Computed values

Sc2CuAg in P4/mmm by r2SCAN → electrons per atom (filled shells, Sc 3d) 1.9, band centre from the Fermi level (filled shells, Sc 3d) -1.79 eV, electrons per atom (filled shells, Cu 3d) 9.7, band centre from the Fermi level (filled shells, Cu 3d) -3.36 eV, electrons per atom (filled shells, Ag 4d) 9.7, band centre from the Fermi level (filled shells, Ag 4d) -5.37 eV
PuSn2I6 in C2/m by r2SCAN+rVV10 → electrons per atom (filled shells, Pu 6d) 1.6, electrons per atom (filled shells, Pu 5f) 5.9, band centre from the Fermi level (filled shells, Pu 5f) -0.50 eV, electrons per atom (filled shells, Sn 5s) 2.0, band centre from the Fermi level (filled shells, Sn 5s) -7.67 eV, electrons per atom (filled shells, Sn 5p) 1.7